When Ga8AlInAs10 (P-4) is calculated with r²SCAN (remark: doubtful: it includes the strain energy of another functional's geometry), the energy of mixing from Ga4AlAs5 and Ga4InAs5 in the I-4 structure is 2.200 meV/atom.